We ran r²SCAN+D3(BJ)-ATM on the Sb_Si defect in Cs2SiF6 (cesium hexafluorosilicate) (space group Fm-3m, No. 225) (1 in every 4 substituted) and found that its net spin moment of the cell is 1 μB and its largest spin moment on one atom is 0.166 μB.

We ran DFT-LDA on the Zr_Ag defect in chalcopyrite silver indium sulfide (space group I-42d, No. 122) (1 in every 10 substituted) (remark: doubtful: the moment doesn't fit the electron count, so bands are partly filled on this k-mesh) and found that its net spin moment of the cell is 1.991 μB and its largest spin moment on one atom is 1.012 μB.

We ran r²SCAN+D3(BJ)-ATM on the La_V defect in scheelite-type scandium vanadate (space group I41/a, No. 88) (1 in every 8 substituted) and found that its net spin moment of the cell is 2 μB and its largest spin moment on one atom is 0.301 μB.

When a neutral Ca vacancy in PbFCl-type CaHCl (space group P4/nmm) (48-atom cell) is calculated with vdW-DF2, the net spin moment of the cell is 2 μB and the largest spin moment on one atom is 0.106 μB.